compound & space group & case & theory & remark & result \\
\hline
amorphous Na₂Si₂O₅ network & - & reaction Si-O + HF → Si-F + H-O of one molecule with one Si-O bond, one bond chosen as representative, 1.67 Å long, coordination 4 O at the attacked Si and 2 Si at the leaving O, angle at that O 128° & r2SCAN on r2SCAN+rVV10 geometries & barely checked against measurements; a learned potential made the glass; other bonds change too; probably about 0.2 eV too low, to judge by coupled cluster on molecules; the search is unsure in glasses with a metal; the highest of 2 saddles & transition-state energy relative to the gas-phase molecule and pristine glass 0.73 eV \\
SiO₂ on Si₀.₅Ge₀.₅(001) biaxially strained to the Si lattice constant & - & Si atom (bonded to 3 O at 1.61 to 1.64 Å and 1 Si at 2.41 Å; 1.2 Å from the defect's centre; 3.3 Å into the amorphous SiO2 from the interface) at an O vacancy (charge 0; 2.7 Å into the amorphous SiO2 from the interface) in a stack & r2SCAN ΔSCF on HSE06 geometries & atoms' shifts narrowly missed their lab check; one small model of the interface; the alloy is an ordered stand-in; the frozen core made Si's shifts 12% too large in test molecules & XPS binding-energy shift of Si 2p from the same atom's defect-free value -0.78 eV \\
freestanding 2H-WS₂ (monolayer, 2% biaxial tensile strain) with one adsorbed Ni atom & - & - & rev-vdW-DF2 & not checked against measurements & binding energy of the free neutral atom to the sheet (positive if bound) 3.24 eV \\
oxalic-acid wet-etch step cleaving the Ge-O bond of Ge(OH)₃-OGe(OH)₃, a cluster representing GeO₂, in water & - & 3 added explicit waters, c(etchant) = 1 mol/L, along the associative path & LC-ωPBE-D3(BJ)/SMD//B3LYP-D4 & this method missed its lab check & G(reactant complex) − G(separated reactants) at 25 °C 26.9 kJ mol⁻¹; ΔG of TS1 for Ge-O bond formation at 25 °C with respect to the separate reactants 59.7 kJ mol⁻¹; relative Gibbs energy of intermediate 1 (adduct, 25 °C, separated reactants = 0) 37.0 kJ mol⁻¹; relative Gibbs energy of the adduct INT2 (25 °C, separated reactants as zero) 22.4 kJ mol⁻¹; ΔG‡ of TS3 for Ge–O formation with H transfer at 25 °C, measured from the separated reactants 46.1 kJ mol⁻¹; ΔG(separated reactants → adduct IM3) at 25 °C 6.6 kJ mol⁻¹ \\
amorphous In-Ga mixed oxide with a molar In-to-Ga ratio of 1:2 & - & O atom (bonded to 3 Ga; 3.87 Å from the defect) at interstitial H (charge +1; as a hydroxyl; nearest metals Ga at 2.3 Å, Ga at 2.4 Å, In at 2.8 Å, Ga at 3.0 Å and Ga at 3.0 Å) & r²SCAN & such values missed their lab check; a learned potential made the glass & ¹⁷O quadrupole coupling constant (C_Q) 6.27 MHz; η (EFG) 0.19 \\
zinc-blende gallium arsenide & F4̄3m & oxygen-tin pair (O_As–Sn_Ga), charge +1, spin 1/2, about C3v symmetry, nucleus: As with 4 Ga at 2.45 to 2.46 Å, 6.26 Å from the atom with the most spin, mean of 3 alike & PBEsol on HSE06 geometries & this charge is never the stable one; the isotropic part lacks core polarization; in a test radical the isotropic part was over 25% off the all-electron value & A_iso(⁷⁵As) 20.0 MHz; axial hyperfine interaction parameter b for ⁷⁵As (where A∥ = a + 2b) 8.06 MHz \\
gallium nitride & P6₃mc & decohesion at a (101̄0) layer of interstitial hydrogen atoms, wurtzite phase, H areal density 6.04 nm⁻², i.e. 1 per in-plane primitive cell, no net charge, cleavage between atomic layers separated by 1.84 Å, mixed Ga/N termination on each side & PBEsol on rescaled r2SCAN geometries & not checked against measurements; the guests shear the closed cell, which makes the changes in the works too low & change in the work of rigid separation from the pure host value, per hydrogen atom -2.97 eV; critical stress σ_c for rigid cleavage, estimated at the r²SCAN peak-stress opening 18.1 GPa; relative change in peak traction compared with the pure crystal, estimated at the r2SCAN peak opening -49.9 % \\
ferroelectric orthorhombic hafnium oxide & - & strontium-strontium pair (Sr_Hf–Sr_Hf), energetically preferred configuration in each charge state & HSE & the supercell may bias an open shell's anisotropy; not checked against measurements & P_min (q = 0), lowest principal value of the elastic dipole tensor P_ij (P > 0 for expansion) 29.0 eV; median of the three elastic dipole tensor eigenvalues for the defect with charge 0 (positive when the crystal tends to expand) 40.4 eV; largest eigenvalue of the defect force-dipole tensor at charge 0 (positive when the defect expands the lattice) 45.8 eV \\
the transition state of the gas-phase protolysis Al(CH3)2Cl + H2O2 → Al(CH3)(OOH)Cl + CH4 & - & singlet path & ωB97X-D3(BJ) & - & H-C distance (forming bond) 1.49 Å; Mayer bond order of the forming H-C bond 0.36 \\
orthorhombic Hf0.5Zr0.5O2 between W(001) electrodes & - & O atom (bonded to 2 W at 2.05 to 2.18 Å and 2 Hf at 2.14 to 2.21 Å; 3.9 Å from the defect's centre; 1.6 Å into the orthorhombic Hf0.5Zr0.5O2 from the electrode's outer plane that the polarization points towards) at F on O's site (2.1 Å into the orthorhombic Hf0.5Zr0.5O2 from the electrode's outer plane that the polarization points towards) in a stack & r2SCAN ΔSCF & atoms' shifts narrowly missed their lab check; one small model of the interface; the oxide's binding energies are probably too high & O 1s BE (vs. E_F, calibrated to one measured line) 531.17 eV \\
the reaction AlClI3* → AlI3* + Cl* on Al/Cu-terminated η2-CuAl(001) (axes b < c < a) & - & - & RPBE//rev-vdW-DF2 & this method puts whole depositions too far uphill & energy change of the surface reaction, each species adsorbed on its own -0.31 eV \\
c-silicon & - & substitutional rhodium atom, neutral charge state with 1 unpaired electron & r2SCAN + T-matrix and Boltzmann transport & this method missed its lab check; leaves out scattering by the defect's spin or reorientation; rough, as its electronic state depends on the k-points & defect concentration giving Δκ_L/κ_L,0 = −10% at 300 K 9.8e+17 per cm³; defect concentration giving Δκ_L/κ_L,0 = −50% at 300 K 2.7e+19 per cm³ \\
first-formed intermediate of Si-Si bond scission in Si(OH)₃-SiH(SiH₃)₂ (cluster model of silicon) by OH⁻ in aqueous solution & - & 3 further explicit waters, etchant at 1 mol/L, associative path; at this point: adduct & B3LYP-D4/C-PCM & - & r(Si–Si_leaving) 2.371 Å \\
H₂O₂ oxidation of the Si–H bond of the Si model cluster Si(SiH₃)₃–H in water & - & [etchant] = 1 mol/L, no additional explicit waters, single-step oxidation & LC-ωPBE-D3(BJ)/SMD//B3LYP-D4 & this method missed its lab check & G(reactant complex) − G(separated reactants) at 25 °C 25.4 kJ mol⁻¹; G(product complex) − G(separated reactants) at 25 °C -385.9 kJ mol⁻¹ \\
aqueous conversion of [Ba(C2H4O7P2)(H2O)4]²⁻ (distorted capped trigonal prismatic, singlet, ligand bound by 3 phosphoryl O, protonated at alcohol O) to [Ba(C2H5O7P2)(OH)(H2O)5]²⁻ (dodecahedral, singlet, ligand bound by 2 phosphoryl O, protonated at alcohol O and phosphoryl O) & - & balanced by liquid water; ligand, in any protonation state: 1-hydroxyethane-1,1-diphosphonate & PBE0-D3(BJ)/SMD//B3LYP-D4 with no outer waters & not checked against measurements & ΔG° at 25 °C 15.0 kJ mol⁻¹ \\
gaseous AlF(OH) & - & name: fluoro(hydroxo)aluminium & binary-encounter-Bethe (BEB) theory on G0W0 levels//ωB97X-D3(BJ) & not checked against measurements & electron energy E_max at peak ionization cross section 85 eV \\